crystal, space group, system, method, remark, result
zincblende Si0.5Ge0.5, F-43m, "Ag dopant on a Si site (AgSi), an ordered alloy, charge +1, spin 1, about Cs symmetry, nucleus: Ge with 3 Si at 2.38 to 2.39 Å and 1 Ag at 2.52 Å, with the most spin", PBEsol on HSE06 geometries, the isotropic part lacks core polarization, isotropic ⁷³Ge hyperfine coupling a -16.0 MHz; axial ⁷³Ge hyperfine coupling b (A∥ = a + 2b) -5.68 MHz
amorphous oxide of In and Ga in the atomic ratio 1:1, -, "O atom (bonded to 1 In and 2 Ga; 2.58 Å from the defect) at an O vacancy holding two H (charge +2; as one H on metal and a hydroxyl; the missing O was bonded to 3 Ga; nearest metals Ga at 1.9 Å, Ga at 2.0 Å, Ga at 2.4 Å, In at 3.3 Å and Ga at 3.3 Å)", r2SCAN, "not checked against measurements; a learned potential made the glass; without the cell's charged background, about 0.2 eV higher per unit of positive charge; with the core hole its sign may differ", initial-state O 1s binding-energy shift (relative to its element's mean in the defect-free film) 0.63 eV; initial-state O 1s binding-energy shift (relative to the same atom without the defect) 0.13 eV
NbOI2 monolayer (NbOI2 structure type), -, "at +2% strain along the halogen-bridged axis with the other axis held, uniform polarization reversal at fixed lattice", HSE06 on r²SCAN+rVV10 geometries, not checked against measurements; not at this method's own saddle, switching barrier 28.96 meV per 8-atom cell
amorphous oxide of Ga and Zn in the atomic ratio 1:2, -, "O atom (of a hydroxyl; neighbours Zn at 1.99 Å (which has 4 O), Zn at 2.01 Å (4 O), Zn at 2.03 Å (5 O); H at 0.985 Å; 0.99 Å from the defect) at interstitial H (charge +1; as a hydroxyl; nearest metals Zn at 2.4 Å, Zn at 2.4 Å, Zn at 2.4 Å, Ga at 2.6 Å and Zn at 2.8 Å)", r2SCAN, such values missed their lab check; a learned potential made the glass; includes a lasting rearrangement of the glass, quadrupole coupling C_Q of ¹⁷O -5.17 MHz; field-gradient asymmetry η 0.29
Ru(CH3C(CH)C(CH2)CH3)(CO)3* → Ru(CO)3* + CH3C(CH)C(CH2)CH3* on the Al/Ru-terminated RuAl(110) surface, -, -, r²SCAN+rVV10//rev-vdW-DF2, this method puts whole depositions too far uphill; the slab's lower magnetic state isn't used, reaction energy (each species adsorbed separately) -0.55 eV
interstitial O near the interface of SiO2 on Si0.75Ge0.25(001) strained to Si, -, "3.7 Å into the amorphous SiO2 from interface 2, bonded to 1 O + 1 Si at charge 0, bonded to 2 Si at charge -2", r2SCAN, one site in one model; the defect moves or rebonds away from this site; its depth differs with its charge; the same calculation in HSE06 missed its lab check, transition level above valence band of Si0.75Ge0.25 (-1/-2) 0.30 eV
a-InGaZnO4 obtained at a quenching rate of 3 K ps⁻¹, -, "Zn atom (bonded to 4 O; 2.63 Å from the defect) at interstitial H (charge -1; as a hydroxyl; nearest metals Ga at 2.4 Å, Ga at 2.4 Å, Zn at 2.6 Å, Ga at 3.2 Å and Ga at 3.3 Å)", r2SCAN, "not checked against measurements; a learned potential made the glass; it may ionize in a larger cell; metals trap two of the electrons, and in HSE06 such forms are almost never as stable as charge +1; without the cell's charged background, about 0.2 eV higher per unit of positive charge; with the core hole its sign may differ", initial-state Zn 1s binding-energy shift (relative to its element's mean in the defect-free film) -0.10 eV; initial-state Zn 1s binding-energy shift (relative to the same atom without the defect) 0.15 eV
a-In–Ga–Zn–O with cation ratio In:Ga:Zn = 2:1:3, -, "In atom (bonded to 7 O; to 6 O without the defect; 3.88 Å from the defect) at an O vacancy (charge +2; the missing O was bonded to 3 In and 1 Zn; nearest metals In at 2.1 Å, In at 2.4 Å, In at 2.7 Å, Zn at 2.8 Å and Zn at 3.4 Å)", LAK on r²SCAN geometries, "such values missed their lab check, which had only other elements; a learned potential made the glass; includes a lasting rearrangement of the glass", quadrupole coupling C_Q of ¹¹⁵In -181 MHz